First-principles data

theta-aluminum(III) oxide, hafnium-nitrogen pair (Hf$_{\mathrm{Al}}$–N$_{\mathrm{O}}$), charge -1, spin 1/2, on the Al site with 6 O at a mean 1.93 Å and the O site with 4 Al at a mean 1.93 Å, about Cs symmetry, nucleus: O with 2 Al at 1.75 to 1.80 Å and 1 Hf at 2.04 Å, 2.04 Å from the atom with the most spin, mean of 2 alike by DD-PBE0 on HSE06 geometries => Fermi contact hyperfine coupling a$_{iso}$ of ¹⁷O -35.5 MHz, anisotropic ¹⁷O hyperfine coupling constant b (A∥ = a + 2b) -8.28 MHz, eQV_zz/h at the ¹⁷O nucleus -1.59 MHz, Voronoi spin population of the atom 0.078 electrons